DFT results

[harmonic transition-state theory on RPBE//rev-vdW-DF2] the reaction CH2* → CH* + H* on Si-terminated C49-TiSi2(021) (axes a < c < b): decadic logarithm of the forward rate coefficient in s⁻¹ at 200 °C = 4.9, decadic logarithm of the forward rate coefficient in s⁻¹ at 300 °C = 6.3, decadic logarithm of the forward rate coefficient in s⁻¹ at 400 °C = 7.3, log10 of the reverse reaction rate per site in s⁻¹ at unit coverages and 300 °C = 3.5
[r2SCAN with HSE06 band edges] cubic boron phosphide, Alᵢ (remark: a lower state may be missing): maximum stable charge state, q_max = 3 e, lowest stable net charge = 0.00 e
[DFT-r2SCAN] amorphous In₂O₃, O atom (bonded to 3 In; 2.92 Å from the defect) at an O vacancy holding one H (charge +1; as H on metal; the missing O was bonded to 4 In; nearest metals In at 2.0 Å, In at 2.5 Å, In at 2.6 Å, In at 3.0 Å and In at 3.7 Å) (remark: not checked against measurements; a learned potential made the glass; without the cell's charged background, about 0.2 eV higher per unit of positive charge; with the core hole its sign may differ): initial-state O 1s core-level binding energy shift relative to the O average in the defect-free film = -0.38 eV, ΔE_B(O 1s, initial state) with respect to the same site in the defect-free cell = -0.09 eV
[ωB97M-V/C-PCM//B3LYP-D4] aqueous cleavage of the Si-O bond of Si(OPO(OH)2)(OSiH3)2-OSiH3 (a cluster model of SiO2) by OH⁻, 1 M etchant, 3 more waters treated explicitly, associative channel, distinct from the lowest-lying path found (remark: this method missed its lab check): overall free-energy barrier ΔG‡ (25 °C, largest climb from the reactants or any earlier minimum) = 50.9 kJ mol⁻¹
[DFT-r2SCAN] amorphous In-Ga-Zn-O (In:Ga:Zn = 1:1:4), Zn atom (neighbours O at 1.94, 1.96, 1.96 and 2.03 Å; nearest metal Zn at 2.64 Å; 3.41 Å from the defect) at an O vacancy (charge +1; the missing O was bonded to 1 Ga and 2 Zn; nearest metals Ga at 1.7 Å, Zn at 1.9 Å, Zn at 2.8 Å, Ga at 3.3 Å and Zn at 3.4 Å) (remark: a learned potential made the glass; this form is never the stable one in HSE06): s-projected atomic spin population (PAW sphere) = -0.002 electrons, p-projected spin density integrated over the atomic PAW sphere = -0.002 electrons, atomic d spin population ρ_d within the PAW radius = 0.001 electrons
[DFT-r2SCAN] amorphous indium-gallium oxide (3:1 In:Ga), O atom (bonded to 2 In and 1 Ga; to 3 In and 1 Ga without the defect; 2.47 Å from the defect) at an O vacancy (charge +2; the missing O was bonded to 3 In and 1 Ga; nearest metals In at 2.2 Å, Ga at 2.3 Å, In at 2.3 Å, In at 2.8 Å and Ga at 3.1 Å) (remark: such values missed their lab check; a learned potential made the glass): nuclear quadrupole coupling constant C_Q of ¹⁷O = 5.36 MHz, asymmetry parameter of the nuclear quadrupole interaction = 0.57
[rev-vdW-DF2] adsorbed layer of C atoms on Al/Ir-terminated IrAl(110), slab area 1.02 × 10⁻¹⁴ cm² per cell (remark: not checked against measurements; the surface itself rearranges; at best metastable in rev-vdW-DF2; may be far too high, as forms that rebuild the surface were set aside): adlayer formation energy per adsorbate at 9.8/nm², with gaseous CH₄ and H₂ as reference states = 3.12 eV
[HSE06 on r2SCAN geometries] amorphous indium-zinc oxide (5:1 In:Zn), O atom (neighbours Zn at 1.88 Å (which has 4 O), Zn at 1.97 Å (4 O), In at 2.06 Å (4 O); H at 2.29 Å; 2.29 Å from the defect) with the most spin in its sphere at interstitial H (charge 0; as H on metal; nearest metals Zn at 1.7 Å, In at 2.1 Å, In at 3.0 Å, In at 3.1 Å and In at 3.2 Å) (remark: a learned potential made the glass; the structure isn't a minimum in HSE06; this form is never the stable one in HSE06): isotropic component of the ¹⁷O hyperfine tensor = -31.0 MHz, ¹⁷O HFC tensor principal value of least magnitude = 27.0 MHz, intermediate-magnitude principal value of the ¹⁷O hyperfine tensor = 28.0 MHz, principal value of A(¹⁷O) with the largest magnitude = -147 MHz
[rev-vdW-DF2] the reaction AlH(N(CH3)3)* → Al(N(CH3)3)* + H* on Al-terminated θ-CuAl2(001) (remark: the surface itself rearranges): aluminum-hydrogen distance in the activated complex (bond being broken) = 2.49 Å, imaginary frequency of the transition state (magnitude, rigid slab) = 71 1/cm, zero-point energy correction to the forward activation energy = -0.03 eV
[rev-vdW-DF2] MoOI₃(ads) on Si-terminated MoSi₂(112), tetragonal phase (remark: some starts fell apart, so it may be short-lived): ΔE_ZPE,ads = 0.01 eV, Bader charge on the adsorbate (net) = -2.07 e, change in work function due to adsorption of one adsorbate per 1.24 nm² = 0.16 eV, largest harmonic frequency of the adsorbed species = 530 1/cm
[HSE06 on r2SCAN geometries] amorphous In-Ga-Zn-O (In:Ga:Zn = 4:2:3), In atom (neighbours O at 2.11, 2.12, 2.19, 2.21, 2.25 and 2.44 Å; nearest metal Ga at 3.10 Å; 4.38 Å from the defect) at an O vacancy (charge +1; the missing O was bonded to 1 In, 1 Ga and 1 Zn; nearest metals Ga at 1.7 Å, In at 2.3 Å, Zn at 2.4 Å, In at 2.9 Å and Zn at 3.2 Å) (remark: a learned potential made the glass; it may ionize in a larger cell; this form is never the stable one in HSE06): s-projected atomic spin population (PAW sphere) = 0.002 electrons, p-projected spin density integrated over the atomic PAW sphere = 0.000 electrons, atomic d spin population ρ_d within the PAW radius = 0.000 electrons
[DD-RSH-CAM] zinc-blende InP (space group F-43m), interstitial Ti (remark: a lower state may be missing; less sure for a partly filled d or f shell; a charge may not be stable; this method missed its lab check): (3+/4+) thermodynamic transition level above the valence band edge = 0.01 eV, (3+/4+) thermodynamic transition level below the conduction band edge = 1.44 eV
[harmonic transition-state theory on RPBE//rev-vdW-DF2] elementary step CH₃NHCH₂* + * → CH₃NHCH* + H* on Ru(101̄1): decadic logarithm of the forward rate coefficient in s⁻¹ at 200 °C = 10.1, decadic logarithm of the forward rate coefficient in s⁻¹ at 300 °C = 10.6, decadic logarithm of the forward rate coefficient in s⁻¹ at 400 °C = 11.0, log10 of the reverse reaction rate per site in s⁻¹ at unit coverages and 300 °C = 7.0
[ωB97M-V/C-PCM//B3LYP-D4] aqueous-phase scission of the Si–Si bond in SiH₃-SiH₃ (a molecular model of silicon) by NH₃, direct reaction in 1 M etchant without forming an adduct, 3 extra explicit solvent waters (remark: this method missed its lab check): reactant-complex free energy at 25 °C, referenced to the free reactants = 33.9 kJ mol⁻¹, free energy at 25 °C of the bond-cleaved intermediate with a new group on the centre, relative to the isolated reactants = 130.8 kJ mol⁻¹, ΔG(TS2, 2 H transfers) vs. separated reactants at 25 °C = 143.3 kJ mol⁻¹, product-complex free energy at 25 °C, referenced to the free reactants = -36.7 kJ mol⁻¹
[HSE06 + one-dimensional multiphonon theory] alpha-quartz SiO2 (space group P3221), vacancy of O, net spin 0 μB at charge 0 and 1 μB at charge -1 (remark: the same atoms are lower as another defect; from an extrapolated curve; such values missed their lab check badly, and real capture can be far faster): electron capture cross-section σ_n at 300 K via direct multiphonon emission, defect charge q = 0 before capture = 7.4e-23 cm², electron capture cross-section σ_n at 450 K via direct multiphonon emission, defect charge q = 0 before capture = 6.8e-21 cm², electron capture coefficient C_n at 300 K by direct multiphonon capture, initial charge state 0 = 1.2e-15 cm³/s, apparent activation energy for thermally activated electron capture, from σ_n(T) near 300 K, capture at charge 0 = 0.34 eV
[DFT-PBEsol] clean Si(001)-2×1, band of the rock of GeH2 bonded to Ge and Si (mixed with the rock of GeH2 bonded to Ge; motion of the slab's own bonds; one mode per cell) at the reacting site after the step Ge2H6(g) → Ge2H5* + H* (at neighbouring atoms of two dimers in one row (bare Si and bare Si)), 2.4 nm² cell (remark: not checked against measurements; the product may have lower forms; less sure, as it couples to atoms that were held): infrared intensity per cell for polarization perpendicular to the surface = 0.0 km/mol
[r2SCAN+rVV10//rev-vdW-DF2] CHCHC* → CCHC* + H* on Rh(111) precovered with 4.0 I/nm², slab area 1.01 × 10⁻¹⁴ cm² per cell (remark: not checked against measurements; the slab's lower magnetic state isn't used): Δ_rE for separately adsorbed species = 0.31 eV
[DFT-r2SCAN] a Ga dangling bond (backed by three N) near the interface of Al2SiO5 on GaN(0001), 0.8 Å into the GaN from interface 1, the Ga face, (0001), of GaN against Al2SiO5, Fermi level at the VBM of GaN, against H2 molecules (remark: one site in one model; not checked against measurements): E_form(q = +1) with respect to the H-passivated site = -1.41 eV, E_form(q = 0) with respect to the H-passivated site = 0.82 eV, E_form(q = -1) with respect to the H-passivated site = 3.73 eV
[r2SCAN-D4//ωB97X-D3(BJ)] gaseous SiH(OH)3, name: trihydroxysilane (remark: not checked against measurements): vertical IE = 11.07 eV, ionization energy (adiabatic) = 10.33 eV
[DFT-r2SCAN] phosphorus segregated at the Mo(110)∥Ru(0001) coincidence interface, substituting on the most open Mo site, one solute atom per 1.05 nm², matched at 15:16 surface cells, rotated by 24.7°, Ru strained by 3% and 0.9% (remark: not checked against measurements; an idealized interface, with no sites tried inside the Ru): segregation energy relative to a substitutional site in bulk Mo (negative = favorable segregation) = -1.08 eV
[RPBE//rev-vdW-DF2] CH₃CH(CH₂)CH₃* → CH₃CH(CH)CH₃* + H* step on the Al-terminated γ-TiAl(110) slab: activation energy (E_a) relative to the adsorbed reactant state = 1.32 eV
[r2SCAN+rVV10] clean Si(001)-(2×1) with one Ge atom in the nearest equivalent top-layer site not bonded to the reaction site, reaction PH3(g) → PH2* + H* (dissociative adsorption) at the two atoms of one dimer (bare Si and bare Si), slab model with a 2.36 nm² lateral cell (remark: not checked against measurements; the adsorbed state is at another site): E_ads of the unreacted molecule (negative = bound) = -1.36 eV
[HSE06 on r2SCAN geometries] low-density a-InGaZnO₄ model with ρ = 5.53 g·cm⁻³, O atom (bonded to 2 In, 1 Ga and 1 Zn at 1.86 to 2.49 Å), quenched sample no. 1, free of defects (remark: such values missed their lab check; a learned potential made the glass): nuclear quadrupole coupling constant C_Q of ¹⁷O = 3.84 MHz
[r2SCAN+rVV10] wurtzite-phase BeO, fully relaxed cell: average Bader charge of Be = 1.76 e, average Bader charge of O = -1.76 e
[PBE0-D3(BJ)/SMD//B3LYP-D4] aqueous reaction H2O + H8O12Si4 (SMILES O[Si]1(O)O[Si](O)(O)O[Si](O)(O)O[Si](O)(O)O1) → Si(OH)3(OSi(OH)2(OSi(OH)2(OSi(OH)3))), undissociated species, c = 1 mol/L, pure H2O as implicit solvent only (remark: checked against only a few measurements): ΔG_rxn at 25 °C = 13.9 kJ mol⁻¹
[harmonic transition-state theory on r2SCAN+rVV10//rev-vdW-DF2] surface reaction Mo((CH₃)₃CN)(ads) → Mo(ads) + (CH₃)₃CN(ads) on Mo₃Si(110) (Si termination) (remark: the same calculation in rev-vdW-DF2 missed its lab check on barriers): decadic logarithm of the forward rate coefficient in s⁻¹ at 200 °C = -0.7, decadic logarithm of the forward rate coefficient in s⁻¹ at 300 °C = 1.7, decadic logarithm of the forward rate coefficient in s⁻¹ at 400 °C = 3.3, log10 of the reverse reaction rate per site in s⁻¹ at unit coverages and 300 °C = 6.7
[scalar-relativistic PBE0] an isolated pair of neutral Ni and Sn atoms, lowest electronic state found, head-on collision, by centre-of-mass energy (remark: not checked against measurements): turning-point distance for a collision energy of 1 eV = 1.840 Å, turning-point distance for a collision energy of 3 eV = 1.743 Å, turning-point distance for a collision energy of 10 eV = 1.568 Å, turning-point distance for a collision energy of 30 eV = 1.352 Å, turning-point distance for a collision energy of 100 eV = 1.096 Å, turning-point distance for a collision energy of 300 eV = 0.858 Å
[B2GP-PLYP-D3(BJ)//ωB97X-D3(BJ)] gas-phase dissociative ionization e⁻ + ZnEtPh → ZnEt⁺ + Ph + 2 e⁻ (remark: not checked against measurements): E_th (thermochemical, 0 K) = 10.45 eV
[ωB97M-V//r2SCAN+rVV10] NiCl₂ bulk phase (space group R-3m), etch reaction NiCl2(s) + NMe3(g) → NiCl2(NMe3)(g) (remark: only r2SCAN+rVV10 has a lab check's verdict): overall reaction energy per atom removed = 1.17 eV
[transition-state theory on PBEsol with r2SCAN+rVV10's prefactor] a single Mo adatom on W(110) with Cu in a quarter of its top layer (remark: not checked against measurements; the added element's arrangement is assumed; the prefactor is assumed, and may be tenfold off): k_ex per path, adatom ↔ surface atom (T = 25 °C) = 2.4e-05 s⁻¹, k_ex per path, adatom ↔ surface atom (T = 100 °C) = 0.061 s⁻¹, k_ex per path, adatom ↔ surface atom (T = 250 °C) = 470 s⁻¹, k_ex per path, adatom ↔ surface atom (T = 400 °C) = 67000 s⁻¹
[CCSD(T)//ωB97X-D3(BJ)] electron-induced fragmentation of gas-phase RuS into S⁺, a neutral ruthenium atom and 2 outgoing electrons (remark: not checked against measurements; an atom's spin-orbit lowering may be too small): E_th (thermochemical, 0 K) = 14.24 eV
[PBEsol on HSE06 geometries] monoclinic hafnium dioxide, Au_Hf, charge +2, spin 1/2, about C1 symmetry, nucleus: Hf with 7 O at 2.02 to 2.24 Å, 2.15 Å from the atom with the most spin (remark: the isotropic part lacks core polarization): isotropic component of the ¹⁷⁷Hf hyperfine tensor = -13.2 MHz, dipolar ¹⁷⁷Hf hyperfine coupling constant T (A∥ = a_iso + 2T) = -0.47 MHz